hybrid DFT (HSE06) predicts that an ultrathin sheet of rhombohedral Bi2 Ge1 S2 Te2 in R3m (1-layer) (remark: doubtful) has an E_vac − E_CBM of 3.9 eV. hybrid DFT (HSE06) predicts that the (110) facet of triclinic Bi2 Br7 Rb1 in P1̄ (12.7 Å thick) has an E_vac − E_CBM of 3.0 eV. DFT (PBEsol) predicts that the (100) facet of tetragonal Ag1 Cu1 In2 Te4 in I4̄2m (12.6 Å thick) has an E_vac − E_CBM of 4.8 eV. r²SCAN+D3(BJ) predicts that an ultrathin sheet of rhombohedral Cl6 Na2 Zr1 in R3̄ (1-layer) has an E_vac − E_CBM of 4.3 eV. hybrid DFT (HSE06) gives the (001) surface of IrBiO4 in P21/c (3.7 Å film) an E_vac − E_CBM of 4.4 eV. HSE03 gives the (112̄0) facet of hexagonal As2 Ni1 Y2 in P6₃/mmc (6.1 Å thick) an E_vac − E_CBM of 3.6 eV. DFT (LDA) gives the (100) facet of tetragonal Al1 In2 N3 in I4̄m2 (10.1 Å thick) an E_vac − E_CBM of 4.9 eV. PBEsol+U gives the (010) facet of orthorhombic Hg1 S2 Zn1 in Pmc2₁ (20.7 Å thick) an E_vac − E_CBM of 4.9 eV. hybrid DFT (HSE06) predicts that the (11-20) surface of MgPb4S2Se3 in R3m (8.3 Å film) (remark: doubtful: the cells may differ in a second way, such as a distortion that only some of them made, so their differences needn't come from the stated change) has an E_vac − E_CBM of 3.0 eV. hybrid DFT (HSE06) gives the (11-20) surface of Cs2LiIrBr6 in P-3m1 (11.2 Å film) an E_vac − E_CBM of 3.2 eV. DFT (r2SCAN) predicts that the (100) facet of monoclinic Al2 As6 Ga3 In1 in C2 (12.1 Å thick) has an E_vac − E_CBM of 4.1 eV. DFT (PBEsol) predicts that the (010) facet of monoclinic Br1 H1 Na2 O1 in P2₁/m (3.7 Å thick) (remark: doubtful: this method may have relaxed the cell to another structure than the given one) has an E_vac − E_CBM of 2.2 eV. HSEsol gives the (112̄0) facet of trigonal Hg2 S1 Te2 Zn1 in P3m1 (8.7 Å thick) an E_vac − E_CBM of 4.1 eV. r²SCAN+rVV10+SOC gives an ultrathin sheet of monoclinic Ge4 S1 Se2 Te1 in Pm (3 ML) (remark: doubtful) an E_vac − E_CBM of 3.6 eV. DFT (r2SCAN) gives a (010) surface slab of Cd1 Ge1 N2 (~14 Å thick, indexed on the ordered crystal's axes) an E_vac − E_CBM of 4.6 eV. HISS+SOC gives the (11-20) surface of BaGaSnH in P3m1 (11.3 Å film) an E_vac − E_CBM of 3.2 eV. HISS predicts that the (112̄0) facet of rhombohedral K1 Sc1 Se2 in R3̄m (7.9 Å thick) has an E_vac − E_CBM of 2.2 eV. r²SCAN+D4 gives the (010) facet of monoclinic Cd2 Cs2 O1 Se2 in C2/m (4.3 Å thick) an E_vac − E_CBM of 1.2 eV. DFT (r2SCAN) predicts that the (010) facet of double perovskite Ca₂MgWO₆ (8.3 Å thick) has an E_vac − E_CBM of 3.3 eV. r²SCAN+rVV10 gives the (112̄0) facet of trigonal Fe1 I1 O6 Sr1 in P312 (10.4 Å thick) (remark: not the ground state) an E_vac − E_CBM of 5.1 eV. EV93 gives the (010) facet of monoclinic Hg1 S1 Se3 Zn3 in Cm (4.0 Å thick) an E_vac − E_CBM of 3.2 eV. PBEsol+D3 gives the (11-20) surface of CsClF6 in R-3m (11.4 Å film) an E_vac − E_CBM of 4.6 eV. rev-vdW-DF2 predicts that an ultrathin sheet of trigonal Br6 Hf1 Li2 in P3̄1m (1-layer) has an E_vac − E_CBM of 4.1 eV. r²SCAN+D3(BJ) gives the (100) facet of tetragonal Be1 Hg3 S4 in I4̄2m (5.6 Å thick) an E_vac − E_CBM of 5.0 eV.